Calculated properties

[Cu(SO₄)(H₂O)₃]⁻ anion in water, roughly tetrahedral, singlet, ligand bound by 1 sulfuryl O; ligand, in any protonation state: sulfate
functional: ωB97M-V/SMD//B3LYP-D4 with no outer waters
Wiberg bond order from Cu to the ligand's sulfuryl O: 0.18
minimum Cu–water Wiberg bond order: 0.06
maximum Cu–OH₂ Wiberg bond index: 0.15